Calculated properties

Compound  Symmetry  System  Method  Result  expt.
CuGe2Zr  P4/nmm, tetragonal  -  r2SCAN+D3(BJ)+SOC  energy of formation -0.54 eV/atom  -
SeZn  R3m, rhombohedral  lattice parameters set to ZnS values  DFT-HSE06  calculated smallest direct gap 3.203 eV  unstrained SeZn (zincblende, F-43m): band gap = 2.71 eV (300 K)
AuHf5  P4/mmm, tetragonal  -  DFT-HSE06  energy of formation -0.15 eV/atom  -
Pd2CuAl  I4/mmm  -  DFT-HSE06  calculated band gap 0.00 eV  -
B2CdO4  Cccm, orthorhombic  +1.6% [100] uniaxial strain, lateral dimensions fixed  PET-OMat-S (machine-learned potential)  energy relative to the unstrained cell 3.379 meV/atom; uniaxial stress, positive in tension 6.829 GPa  -
NiSe  Fm-3m, cubic  -  BLYP  energy of formation -0.09 eV/atom  NiSe (phase not stated): formation enthalpy = -74.893 kJ/mol, or -0.38811 eV/atom
BGaInP3  P6_3mc, hexagonal  -  DFT-PBEsol  bulk modulus 86 GPa  -
AgTlSe2  R-3m  -  DFT-r2SCAN  energy of formation -0.20 eV/atom  -